Task: estimate the LDA result for the (110) NiIr₄W₅ surface (space group #123) (7.7 Å film).
Answer: density of states within about 0.2 eV of the Fermi level 0.882 states/eV per atom

Task: estimate the HSE06 result for a Hg-on-Al substitution (Hg_Al) in Al₂Zn₂La (space group #139) (1 in 10).
Answer: density of states within about 0.4 eV of the Fermi level 0.283 states/eV per atom

Q: What does vdW-DF-C09 give for Pb substituting for Sn in Ni2AuSn (space group I4/mmm) (1 in 8)?
A: The density of states within about 0.4 eV of the Fermi level is 0.589 states/eV per atom.

Q: What does LDA give for WHfO₄ (space group #129)?
A: The density of states within about 0.4 eV of the Fermi level is 0.700 states/eV per atom.

Task: estimate the GGA-PBEsol result for a Zr-on-Tl substitution (Zr_Tl) in OsTl₂PbO₆ (space group #148) (1 in 6) (remark: doubtful).
Answer: lattice constant a 5.997 Å and change in volume per atom 0.388 %

Q: What does HISS give for a neutral Mg monovacancy (V_Mg) (next to 1 Ga, 10 Mg and 1 Zn) in GaZnMg₁₄ (space group #187) (48-atom cell) (remark: doubtful)?
A: The density of states within about 0.4 eV of the Fermi level is 0.296 states/eV per atom.

Q: What does HSE06 give for NiLaSrO₄ (space group #107)?
A: The density of states within about 0.4 eV of the Fermi level is 0.090 states/eV per atom, the spin polarisation near the Fermi level is 100 % and the largest spin moment on one atom is 1.204 μB.

Q: What does r2SCAN+SOC give for a Pb-on-Nb substitution (Pb_Nb) in delta′-NbN (1 in 18) (remark: doubtful: it includes the strain energy of another functional's geometry)?
A: The substitution energy is 6.75 eV.

Q: What does r²SCAN give for Fe2Pd6Cu (space group Fmmm)?
A: The volume is 14.1 Å³/atom.

Q: What does r2SCAN+rVV10 give for Ag substituting for Pt in Ti2Pt (space group I4/mmm) (1 in 9)?
A: The substitution energy is 2.24 eV.

Q: What does r2SCAN+D3(BJ) give for BiIn2SbTe6 (space group Cm)?
A: The lattice constant a is 7.448 Å, the lattice constant b is 4.296 Å and the lattice constant c is 20.55 Å.

Q: What does GGA-PBEsol give for Ca₂Sr₂SiGe₃N₄ (space group #6)?
A: The calculated band gap is 0.00 eV.